DFT results

According to HSE06 on r2SCAN geometries, an O atom (neighbours Ga at 1.84 Å (which has 4 O), In at 2.15 Å (5 O), In at 2.16 Å (6 O); 3.11 Å from the defect) at an O vacancy holding one H (charge -1; as H on metal; the missing O was bonded to 2 In and 1 Ga; nearest metals Ga at 1.5 Å, In at 1.7 Å, In at 2.3 Å, Ga at 3.8 Å and In at 3.9 Å) in amorphous In-Ga-Zn oxide (In:Ga:Zn = 2:1:1) (remark: such values missed their lab check; a learned potential made the glass; metals trap two of the electrons, and in HSE06 such forms are almost never as stable as charge +1) has a quadrupole coupling C_Q of ¹⁷O of -4.13 MHz and a field-gradient asymmetry η of 0.80.
At the r2SCAN+rVV10 level, pyrrole adsorbed on amorphous Al2O3 with 7.2 OH per nm² (0.90 intact molecules per nm²) (remark: one small patch, and a learned potential made the glass; the surface is metastable, as it has a lower form; a bond of the surface opens) shows a net Bader charge on the adsorbate of 0.01 e and a vacuum level shift on adsorption of 0.08 eV.
According to HSE06 on r2SCAN+rVV10 geometries, antipolar orthorhombic (Pbca) HfO2 with In on 6.25% of the cation sites and Nb on 6.25% of the cation sites (stress-free, one quasi-random Hf28In2Nb2O64 cell) (remark: not checked against measurements) has a highest filled level relative to the polar Pca21 phase's (aligned at the anions) of -0.11 eV and a lowest empty level relative to the polar Pca21 phase's (aligned at the anions) of -0.05 eV.
At the r2SCAN+rVV10 level, the reaction Si-O + HF → Si-F + H-O of one molecule with one Si-O bond in borophosphosilicate glass with three B and two P to 14 Si (modelled as Si28B6P4O75) (at one 1.63 Å bond picked for a low transition state, with the attacked Si bonded to 4 O, and the leaving O to 2 Si at an angle of 126° to the bond) (remark: the glass is a bond-switching model) shows a zero-point correction to the energy of the molecule beside the bond before it reacts (relative to the free gas and the empty glass) of 0.07 eV and a zero-point correction to the reaction energy (from the free gas and the empty glass) of 0.10 eV.